Simulation summary

hybrid DFT (HSE06) gives Y on La's site in hexagonal La2O3 (space group P-3m1) (charge -1, spin 1/2, about Cs symmetry, nucleus: La with 7 O at 2.37 to 2.86 Å, with the most spin) (remark: hardly checked against measurements for such a metal; the defect's images may have set the spin's place; the orbital term is left out, and may be large; the isotropic part lacks core polarization) a smallest-magnitude principal value of the HFC tensor A(¹³⁹La) of 0.72 MHz, a ¹³⁹La A-tensor principal component (intermediate in magnitude) of -12.9 MHz and a principal ¹³⁹La hyperfine coupling of largest magnitude of -15.2 MHz.
harmonic transition-state theory on optB88-vdW//rev-vdW-DF2 predicts that *MoO2F2 → *MoOF2 + *O on Mo(110) predosed with zinc to 14.3 atoms nm⁻² (1.12 nm² cell) (remark: the same calculation in rev-vdW-DF2 missed its lab check on clean surfaces' barriers; the barrier may be too high, as the path starts above the reactants' lowest state; may be too fast, as any rise to the separated fragments isn't counted) has a log10 k_f(200 °C) in s⁻¹ of -1.9, a log10 k_f(300 °C) in s⁻¹ of 0.8, a log10 k_f(400 °C) in s⁻¹ of 2.7 and a log10 of the reactive sticking coefficient at 300 °C of -6.0.
hybrid DFT (HSE06) gives a W atom occupying a Hf lattice site paired with H in an interstitial position in monoclinic hafnia (net spin 1 μB at charge -2 and 0 μB at charge -3) a triple acceptor level (2-/3-) above E_v of 5.21 eV and a triple acceptor level (2-/3-) below E_c of 0.51 eV.
RPBE-D3//r2SCAN+rVV10 gives O2/α-cristobalite SiO2(101) with 4.9 OCH3 nm⁻² (coverage 0.61 per nm², intact) (remark: not checked against measurements; at best metastable, as a reacted form is lower in r2SCAN+rVV10) a ΔE_ads (negative means binding) of -0.06 eV.
hybrid DFT (HSE06) gives C on O's site next to interstitial H in bixbyite In2O3 (space group Ia-3) (net spin 1 μB at charge 0 and 0 μB at charge -1) (remark: one charge is never the lowest (negative U); such energies were too low in their lab check) a vertical photoionisation energy for electron release from charge state -1 of 1.22 eV.
r2SCAN+rVV10 gives SiHCl3 adsorbed on bare GaN(10-10) (coverage 1.01 per nm², intact) (remark: at best metastable, as a reacted form is lower in r2SCAN+rVV10) an E_def(surface) of 0.03 eV, a ΔE_def of the adsorbate of 0.04 eV, an interaction energy of the strained adsorbate and surface in the distortion/interaction analysis of -0.81 eV, a dispersion component of the adsorption energy from the nonlocal correlation functional of -0.35 eV, a zero-point energy change upon adsorption (ΔZPE) of 0.01 eV and a highest-frequency harmonic mode of the adsorbate of 2356 cm-1.
r2SCAN on HSE06 geometries predicts that a Mg atom occupying a Si lattice site paired with a Sc atom occupying a Si lattice site in 4H-silicon carbide (4H polytype, charge +1, spin 2, on the hexagonal site of Si and the quasi-cubic site of Si, about Cs symmetry, nucleus: C with 4 Si at 1.87 to 1.90 Å, 2.8 Å from the atom with the most spin, mean of 2 alike) (remark: the ground state is unsure) has a local spin population from Voronoi analysis of 0.069 electrons.
LAK on r2SCAN geometries gives an O atom (bonded to 2 In and 2 Zn; 2.88 Å from the defect) at an O vacancy holding one H (charge -1; as H on metal; the missing O was bonded to 1 In and 3 Zn; nearest metals Zn at 1.7 Å, Zn at 1.9 Å, In at 2.1 Å, Zn at 2.6 Å and Zn at 2.9 Å) in amorphous ternary oxide containing indium and zinc in a mole ratio of 1 to 5 (remark: such values missed their lab check; a learned potential made the glass; it may ionize in a larger cell; metals trap two of the electrons, and in HSE06 such forms are almost never as stable as charge +1) a ¹⁷O C_Q of -1.41 MHz.
RPBE on r2SCAN geometries predicts that Os migration by the vacancy mechanism in Ni2Al3 (space group P-3m1) (on Ni's site, paired with a vacancy of Ni, rich limits set by the pure elements or spontaneous vacancies, ignoring other compounds) (remark: the same calculation in r2SCAN missed its lab check; diffusion in real samples may be far faster) has an E_a for diffusion, equilibrium c_v, Ni-rich of 4.63 eV and an E_a for diffusion, equilibrium c_v, Al-rich of 3.14 eV.
r2SCAN+rVV10 gives the band of the W-C stretch of CH bonded to two C and W (mixed with the skeletal bend at CH bonded to two C and three W; bend of CH bonded to two C and W; the higher in wavenumber of 2 such; one mode per cell) at the reacting site after the step RuCp2 → Ru(C5H5)* + C5H5* on bare (110)-oriented W (1.1 nm² cell) (remark: not checked against measurements; the product may have lower forms) an infrared intensity per cell for polarization perpendicular to the surface of 0.0 km/mol.
rev-vdW-DF2 gives an ordered monolayer of the amine C8H19N (R-NH2 → RNH2*, R = octyl) on bare Ni(111) (4.81 molecules per nm², 1 per cell) (remark: this kind of calculation missed its lab check; such tilts were far too large) a cant angle of the chains from the surface normal of 32 deg.
TASK on r2SCAN geometries predicts that F-43m InSb containing 4.5×10²⁰ cm⁻³ of Te_Sb defects (3.12% of Sb sites) (periodic array of neutral dopants, at the undoped r2SCAN+rVV10 lattice, no spin-orbit coupling) (remark: not checked against measurements) has a rigid-band E_F − E_CBM of the pure host at equal electron concentration of 0.994 eV and a DOS(E_F) of the pristine host under equivalent rigid-band electron doping of 2.8e+21 per eV per cm³.
DFT (PBEsol) gives interstitial Sn (Sn_i) diffusion in α-quartz germania (space group P3121, no. 152) (path: the lowest for long-range travel along one line, charge +2) (remark: not checked against measurements) an activation barrier for hopping of 0.24 eV, a ΔV_m (> 0 if the migration barrier rises under compression) of -0.8 Å3, a slope of migration energy vs. tensile biaxial strain in the (001) plane of -1 meV/%, a smallest signed change in migration barrier per unit tensile strain over all orientations, uniaxial stress along [100] of -72 meV/% and a largest (most positive) strain coefficient of the migration energy among orientations, under uniaxial tension along [100] of 41 meV/%.
ωB97M-V/SMD//B3LYP-D4 with 12 explicit outer waters gives WO3Cl2³⁻ (aq) (trigonal bipyramidal, doublet) (remark: a species may have a lower form) a total outer-water charge (IAO) of -0.84 e.
ωB97X-D3(BJ) predicts that gas-phase ligand exchange between WBr5 and SiH2Cl2 to form WBr4Cl and SiH2BrCl has a reacting W-Br bond length in reactant 1 of 2.39 Å, a first-reactant Mayer bond order for the W–Br bond that undergoes reaction of 1.20, a Hirshfeld charge of W in the first reactant of 0.39 e, a Si–Cl bond length (reacting bond, second reactant) of 2.04 Å, a Mayer bond order (MBO) of the reactive Si–Cl bond in the second reactant of 1.18 and a charge on the silicon centre in the second reactant by Hirshfeld partitioning of 0.35 e.
B2GP-PLYP-D3(BJ)//ωB97X-D3(BJ) predicts that electron-impact ion-pair formation from gas-phase Y(OAc)3 yielding Y(OAc)2⁺ and OAc⁻ (remark: not checked against measurements) has a 0 K thermochemical threshold energy of 8.20 eV.
DFT (r2SCAN) gives an In atom (bonded to 6 O at 2.18 to 2.39 Å) in In-Ga-Zn oxide (amorphous, 1:2:1 metal atomic ratio) (defect-free, quenched sample 8) (remark: such values missed their lab check, which had only other elements; a learned potential made the glass; the sign means little, as η is near 1) a ¹¹⁵In quadrupolar coupling constant C_Q of -139 MHz and an asymmetry parameter η of the electric field gradient tensor of 0.91.
DFT (PBEsol) gives Cl at the Σ19 (331)[1-10] symmetric tilt grain boundary in fcc Cu (0.9 solute atoms per nm²) (remark: the same calculation in r2SCAN missed its lab check) a solute segregation energy from its most stable site in bulk Cu to the most favourable segregation site (negative for exothermic segregation) of -0.91 eV.
LAK on r2SCAN geometries predicts that an O atom (neighbours In at 2.13 Å (which has 5 O), In at 2.17 Å (6 O), In at 2.33 Å (4 O), In at 2.33 Å (6 O); 2.11 Å from the defect) at an O vacancy holding one H (charge -1; as H on metal; the missing O was bonded to 3 In and 1 Ga; nearest metals In at 1.9 Å, In at 2.0 Å, Ga at 2.1 Å, In at 2.7 Å and Ga at 3.7 Å) in amorphous ternary oxide containing indium and gallium in a mole ratio of 3 to 1 (remark: such values missed their lab check; a learned potential made the glass; it may ionize in a larger cell; metals trap two of the electrons, and in HSE06 such forms are almost never as stable as charge +1; the sign means little, as η is near 1) has a ¹⁷O C_Q of 1.59 MHz and an asymmetry parameter η of the electric field gradient tensor of 0.89.
LAK on r2SCAN geometries gives an In atom (bonded to 5 O and 1 H; to 6 O without the defect; 2.12 Å from the defect) at an O vacancy with one H 3.1 Å away (charge -1; as H on metal; the missing O was bonded to 4 In; the metals nearest to the vacant site are In at 1.7 Å, In at 1.9 Å, In at 2.2 Å, In at 3.1 Å and In at 3.7 Å) in In-Ga-Zn oxide (amorphous, 10:1:1 metal atomic ratio) (remark: such values missed their lab check, which had only other elements; a learned potential made the glass; it may ionize in a larger cell; metals trap two of the electrons, and in HSE06 such forms are almost never as stable as charge +1) a ¹¹⁵In quadrupolar coupling constant C_Q of -155 MHz.
hybrid DFT (HSE06) predicts that Si in an interstitial position in ferroelectric orthorhombic zirconium dioxide (with the pure elements as reservoirs) (remark: a lower state may be missing; not checked against measurements) has a formation energy ΔE_f with the Fermi level at the center of the bandgap of 0.14 eV.
PBEsol on HSE06 geometries gives Li on C's site in C (space group Fd-3m) (charge -2, spin 1/2, about C3v symmetry, nucleus: C with 4 C at 1.53 to 1.55 Å, 2.4 Å from the atom with the most spin, mean of 3 alike) an isotropic HFCC for ¹³C of 22.4 MHz, a ¹³C anisotropic hyperfine parameter b (A∥ = a + 2b) of 3.47 MHz and a local spin population from Voronoi analysis of 0.026 electrons.
harmonic transition-state theory on rev-vdW-DF2 gives the reaction Co(iPr-amd)2* → Co(CH3CH(CH3)NC(CH3)NC(CH3)CH3)(iPr-amd)* + H* on Co/Si-terminated CoSi(100) precovered with 3.8 I per nm² (1.56 nm² cell, iPr-amd: N,N'-diisopropylacetamidinate) (remark: this method missed its lab check on clean surfaces' barriers; the program warned about an electronic state; the search may have missed a lower arrangement of the layer; may be too fast, as any rise to the separated fragments isn't counted) a log10 k_f(200 °C) in s⁻¹ of 4.2, a log10 k_f(300 °C) in s⁻¹ of 5.5 and a log10 k_f(400 °C) in s⁻¹ of 6.5.
RPBE on r2SCAN geometries predicts that substitutional Os in Ir (iridium) (space group Fm-3m, no. 225) (remark: not checked against measurements) has a solution energy of Os relative to bulk Os of 0.00 eV.